First-principles data

crystal; symmetry; system; theory; remark; result
gas-phase ion-pair formation e⁻ + MgCp(CF3) → MgCp⁺ + CF3⁻ + e⁻; -; -; B2GP-PLYP-D3(BJ)//ωB97X-D3(BJ); not checked against measurements; 0 K thermochemical limit for the reaction 7.84 eV
reaction of Ti(OH)I3 with H2O to form Ti(OH)2I2 and HI in the gas phase; -; -; ωB97X-D3(BJ); -; "Ti–O internuclear separation for the new bond in the first-listed product 1.76 Å; Mayer bond order of the new Ti-O bond in the first product 1.17; Hirshfeld partial charge on the Ti atom of the first product 0.46 e; new H–I bond length in the second product 1.61 Å; MBO of the newly formed H–I bond in product 2 0.99"
hydrogen interstitial (H_i) in amorphous In-Mg oxide with In:Mg = 5:1; -; realization no. 3 of the 145-atom cell, electron chemical potential at the CBM, atomic reference ½H2; DD-PBE0; "a learned potential made the glass; not checked against measurements; includes a lasting rearrangement of the glass"; minimum formation energy across sites in the -1 charge state (O–H configuration with two electrons trapped nearby) 0.35 eV
O on N's site with added H near the interface of pseudomorphic Al0.25Ga0.75N on GaN(0001); -; d = 4.2 Å into GaN, interface 1: Ga-polar GaN(0001)/Al0.25Ga0.75N; TASK; "one site in one model; a metastable level in HSE06; the passivant doesn't stay bonded at the defect; the same calculation in HSE06 missed its lab check"; "Fermi level position above the GaN VBM where the stable charge state changes between +2 and +1 3.10 eV; Fermi level position above the GaN VBM where the stable charge state changes between +1 and 0 0.75 eV"
interstitial H in amorphous Ga-Sn oxide (Ga:Sn = 1:1); -; mean over sites; HISS; "a learned potential made the glass; not checked against measurements; some of its traps are shallow in r2SCAN, and may ionise in a larger cell"; "transition level ε(+1/−1) measured down from the CBM -0.17 eV; energy of the conduction band minimum relative to the (+1/-1) transition level, after any downhill hop at each charge -0.15 eV"
one HF molecule on free-standing graphene with a four-atom hole (one C and its three neighbours); -; -; rev-vdW-DF2 on r2SCAN+rVV10 geometries; "r2SCAN+rVV10 missed its lab check on the few such cases measured; partly strain, at r2SCAN+rVV10's lattice constant"; ΔE_TS for permeation (vs. free gas) 2.15 eV
HCHO* → HCO* + H*, Ru(0001), 1.9 chd nm⁻² precoverage; -; 1.59 nm² cell, chd: 1,3-cyclohexadiene; rev-vdW-DF2; "not checked against measurements; an adsorbed state may be short-lived"; reaction energy with each species adsorbed separately -0.35 eV
zb-GaN:Be,Zr with Be on 8.33% and Zr on 8.33% of cation sites; -; 0 GPa, Ga40Be4Zr4N48 quasirandom supercell, single configuration; r2SCAN+rVV10; -; cell volume normalized per cation site 22.66 Å³
gas-phase abstraction W((CH3)3CN)2(N(CH3)2)2 + CH3 → W(CH3C(CH2)(CH3)N)((CH3)3CN)(N(CH3)2)2 + CH4; -; -; transition-state theory with Eckart tunneling on PW6B95-D3(BJ)//ωB97X-D3(BJ); not checked against measurements; "log₁₀ of the rate coefficient in cm³ molecule⁻¹ s⁻¹ at 100 °C in the high-pressure limit -18.1; log₁₀ of the rate coefficient in cm³ molecule⁻¹ s⁻¹ at 200 °C in the high-pressure limit -17.3; log₁₀ of the rate coefficient in cm³ molecule⁻¹ s⁻¹ at 300 °C in the high-pressure limit -16.7; log₁₀ of the rate coefficient in cm³ molecule⁻¹ s⁻¹ at 400 °C in the high-pressure limit -16.1"
gaseous Ge(OH)(OtBu); -; name: (tert-butoxo)(hydroxo)germanium; binary-encounter-Bethe (BEB) theory on G0W0 levels//ωB97X-D3(BJ); not checked against measurements; "Maxwellian EII rate coefficient at kT_e = 2 eV 3.5e-16 m³/s; Maxwellian EII rate coefficient at kT_e = 3 eV 3.1e-15 m³/s; Maxwellian EII rate coefficient at kT_e = 5 eV 2.2e-14 m³/s; Maxwellian EII rate coefficient at kT_e = 10 eV 1.2e-13 m³/s"
Cu2O(111) slab with 9.7 HBr per nm² adsorbed on its originally bare surface; -; A = 1.24 nm² per surface cell; RPBE//r2SCAN+rVV10; a rebuilt layer, which a real surface needn't reach; vacuum potential energy step change from the unmodified surface, relative to the deep-slab potential 0.25 eV
monoclinic O2Zr; P2_1/c, No. 14; substitutional Cl impurity at the O site next to a substitutional Y impurity at the Zr site (Cl_O–Y_Zr), most stable geometry for each charge state; DFT-HSE06; not checked against measurements; "transition level ε(0/−1) measured from the VBM 4.97 eV; pressure dependence of the (0/-1) level above E_V, d(E_T − E_V)/dP 11 meV/GPa; pressure coefficient of the energy separation from the (0/-1) level up to the CBM -14 meV/GPa"
isolated Cu adatom on Au(100); -; -; transition-state theory on PBEsol with r2SCAN+rVV10's prefactor; "the same calculation in r2SCAN+rVV10 missed its lab check on barriers; the prefactor is assumed, and may be tenfold off"; "site-exchange rate per path with a top-layer atom, 25 °C 1.3e+06 s⁻¹; site-exchange rate per path with a top-layer atom, 100 °C 2.7e+07 s⁻¹; site-exchange rate per path with a top-layer atom, 250 °C 8.3e+08 s⁻¹; site-exchange rate per path with a top-layer atom, 400 °C 5.6e+09 s⁻¹"
Se substituted for the threefold-coordinated N of a dangling bond backed by three Al, near the Al2O3/Al0.25Ga0.75N(0001) interface; -; d = 1.3 Å into Al0.25Ga0.75N, interface 2: N-polar Al0.25Ga0.75N(000-1)/Al2O3; HISS; "one site in one model; not checked against measurements"; passivation reaction energy (negative if exothermic) exchanging atoms with trigonal Se and N2 molecules (Fermi level at mid-gap of Al0.25Ga0.75N) -0.40 eV
amorphous In-Zn-O with In:Zn = 1:3; -; metal atom (of those within 4 Å) whose 1s level changes most at interstitial H (charge +1); HSE06 ΔSCF on r2SCAN geometries; "not checked against measurements; a learned potential made the glass; some sites include a lasting rearrangement of the glass"; "1σ spread of the In 3d core-level binding-energy shift over 6 sites where that atom is In 0.26 eV; 1σ spread of the Zn 2p core-level binding-energy shift over 25 sites where that atom is Zn 0.32 eV"
Mo; Im-3m, No. 229; B_i-F_Mo defect pair (F off-center), supercell: 108 sites, separation: 3.09 Å, shared host neighbors: 2, Mo neighbors: 6 for B, 5 for F; RPBE on rescaled r2SCAN geometries; "not checked against measurements; may include binding to the vacancy beside F; the interaction reaches far, so further shells and periodic images may matter"; binding energy (positive for attraction) 0.168 eV
SiO2 on Si(001); -; "Si atom (bonded to 1 H at 1.69 Å and 4 Si at 2.34 to 2.54 Å; bonded to the added H; 8.0 Å into the Si from the other interface) at interstitial H (charge -1; 8.9 Å into the Si from the interface) in a stack"; PBEsol ΔSCF on HSE06 geometries; "atoms' shifts narrowly missed their lab check; one small model of the interface; the frozen core made Si's shifts 12% too large in test molecules"; "Si 2p XPS chemical shift from the mean binding energy inside the defect-free silicon -0.41 eV; Si 2p binding energy shift due to initial-state effects, relative to the line averaged over the silicon interior before the defect is introduced -0.42 eV; final-state contribution to the Si 2p core-level shift relative to the mean line inside defect-free Si 0.01 eV"
InP; F-43m, No. 216; ordered alloy with silicon at a site fraction x = 1/8 on the indium sublattice, neutral In7SiP8 supercell, space group F-43m, (111)[11-2] shear, all other stress components relaxed; DFT-PBEsol; "not checked against measurements; earlier instabilities weren't tested"; "ideal shear strength τ_max (first peak of true stress vs. strain) 2.90 GPa; γ_eng at τ_peak 31.5 %; relative change in ideal shear strength τ_max vs. the pure host -27.1 %"
wurtzite ZnO with Na on 8.33% of the cation sites and Sc on 8.33% of the cation sites; -; stress-free, one quasi-random Zn40Na4Sc4O48 cell, single domain; DFT-HSE06; the same calculation in r2SCAN+rVV10 missed its lab check; "d33 piezoelectric coefficient 14.9 pm/V; d31 piezoelectric coefficient -6.4 pm/V; d15 piezoelectric coefficient -9.3 pm/V; substrate-clamped piezoelectric response d33,f along c 7.56 pm/V"
Ta on W's site in free-standing monolayer WS2 (2H) under 2% biaxial tension; -; -; DFT-HSE06; "a lower bound, as the guest's own compounds aren't counted; not checked against measurements"; "neutral defect formation energy (W-rich, Ta from bcc Ta) -0.83 eV; neutral defect formation energy (S-rich, Ta from bcc Ta) -3.53 eV"
bare β-Si3N4(0001); -; "surface Si atom (bonded to 3 N, and to Cl of the adsorbate; 0.2 Å below the adsorbate-free surface's top heavy atom) beside reacted SiHCl3 (split into Cl2HSi (on N and Si) and Cl (on Si)), coverage 0.67 per nm²"; r2SCAN+rVV10; "the surface is metastable, as it has a lower form; other products may be lower"; "d_min(Si–N) 1.73 Å; longest Si–N bond length 1.77 Å; distance from surface Si to the bonded Cl atom of the adsorbate 2.02 Å"
H2* → 2 H* on Al-terminated Al3Ta(110) at 15.8 Ta nm⁻² precoverage; -; lateral cell area: 1.4 nm²; harmonic transition-state theory on RPBE//rev-vdW-DF2; -; "log10(k_rev/s⁻¹) at 300 °C, per site at unit coverages -3.3; log10 of the reactive sticking coefficient at 300 °C -0.5"
bare Pt(111); -; ordered monolayer of the phosphonic acid C12H27O3P (R-PO(OH)2 → RPO3H* + ½ H2, R = dodecyl), 5 molecules per nm², 1 per cell; rev-vdW-DF2; "this kind of calculation missed its lab check; such changes were mostly too negative; includes a rearrangement of the surface"; coating-induced work function change -2.36 eV
HfZrO4; Pc; Ga on Hf's site next to Ta on Hf's site, polar orthorhombic phase, Hf and Zr in alternate (001) planes, charge -1, spin 1/2, about C1 symmetry, nucleus: Zr with 7 O at 2.03 to 2.29 Å, 3.44 Å from the atom with the most spin; DFT-HSE06; -; "Voronoi spin population of the atom 0.009 electrons; N_s↑ − N_s↓ in the atom's PAW sphere 0.001 electrons; d-orbital spin population in the atom's PAW sphere 0.007 electrons"
reaction Sc(N(CH3)2)* → Sc(CH3NCH2)* + H* on Sc/Si-terminated ScSi(010) (axes c < a < b); -; -; RPBE//rev-vdW-DF2; the barrier may be too low, as DFT didn't follow the whole path; barrier height from the adsorbed reactant to the transition state 0.71 eV
reaction Ru(Me-amd)2(CO)* → Ru(Me-amd)2* + CO* on Al/Ru-terminated RuAl(110); -; Me-amd: N,N'-dimethylacetamidinate; rev-vdW-DF2; "the saddle has no imaginary mode on a rigid slab; the barrier may be too low, as DFT didn't follow the whole path"; "ruthenium-carbon distance in the activated complex (bond being broken) 2.43 Å; net QTAIM charge on the adsorbate in the transition state -1.33 e; E_ZPE(TS) − E_ZPE(IS) -0.01 eV"
a free-standing (0001) film of 7 cation layers cut from α (corundum, R-3c) Al2O3; -; indexed on a 4.8 × 4.8 × 13.0 Å cell, 2×2 cell, bare, doped with 1 La for Al per 78 Å² cell, dopants in the second cation layer; r2SCAN on r2SCAN+rVV10 geometries; not checked against measurements; "solution energy (taking up hexagonal La2O3 and giving off corundum) 2.902 eV per La; ΔE_vac(doped) − ΔE_vac(undoped) with ΔE_vac taken as dopant-side face minus far face -1.02 eV"
α-Al2O3; R-3c, No. 167; substitutional Ta impurity at the Al site (Ta_Al), spin-polarized, total moment 3 μB at charge state -1 and 2 μB at charge state -2; DFT-r2SCAN; such energies were too low in their lab check; "Franck-Condon photoionization energy for electron release from charge -2 2.52 eV; photon energy of vertical emission on hole capture at charge -2, if radiative 4.63 eV"
one F atom on substrate-free graphene with a hexagonal six-vacancy cluster and O_C substitutions at its 6 rim sites; -; in its as-landed position; r2SCAN+rVV10; -; "harmonic frequency of the adsorbate's highest mode (frozen substrate) 539 cm⁻¹; 2nd highest harmonic wavenumber of the guest with the sheet frozen 281 cm⁻¹; 3rd highest harmonic wavenumber of the guest with the sheet frozen 250 cm⁻¹"
on Rh(100), the step Rh(cyclo-CH2CHCHCHCHCH)(a) → Rh(a) + cyclo-CH2CHCHCHCHCH(a); -; -; optB88-vdW//rev-vdW-DF2; "the same calculation in rev-vdW-DF2 missed its lab check; a bond is so stretched that an adsorbate may be little more than its pieces"; barrier height from the adsorbed reactant to the transition state 0.25 eV
atomic H adsorbed on Si-terminated C54-TiSi2(111) precovered with 5.9 I per nm²; -; 1.36 nm² cell; r2SCAN+rVV10//rev-vdW-DF2; "the same calculation in rev-vdW-DF2 missed its lab check on clean surfaces; the surface itself rearranges; the layer has a lower arrangement that the search missed"; "energy of formation from H2(g) -0.18 eV; weakening of adsorption relative to the clean surface (positive if weaker) 0.13 eV"
CH2CHCH2* → CH2CCH2* + H* on the Ni-terminated δ-Ni2Si(100) surface (b < a < c setting) with 1.9 Cl/nm² preadsorbed; -; lateral cell area: 1.05 nm²; RPBE//rev-vdW-DF2; -; "barrier height from the adsorbed reactant to the transition state 1.40 eV; E_TS(covered) − E_TS(clean), both relative to the gas phase 0.07 eV"